First-principles data

* Co (Fm-3m), S migration by the interstitial mechanism, ferromagnetic, under 1 bar of S2, as if the solution stayed dilute and no compound formed: PBEsol + harmonic transition-state theory on rescaled RPBE geometries and vibrations (remark: not checked against measurements) base-10 logarithm of the permeability in atoms per meter per second at 100 °C -10.6, base-10 logarithm of the permeability in atoms per meter per second at 400 °C 2.2, base-10 logarithm of the permeability in atoms per meter per second at 800 °C 8.2